Simulation summary

hexagonal antiperovskite LiBa$_{3}$N by optB88-vdW => calculated VBM–CBM gap 0.00 eV
GeSi3O8 (space group P3), -1.5% biaxial strain in the (0001) plane, other dimensions held by PBE0@PBE => calculated VBM–CBM gap 7.55 eV
PtCuAl$_{4}$ (space group P4/mmm) by DFT (r2SCAN) => calculated VBM–CBM gap 0.00 eV
CdPTe$_{3}$ (space group C2/m) by PBE+D3(BJ) => calculated VBM–CBM gap 0.23 eV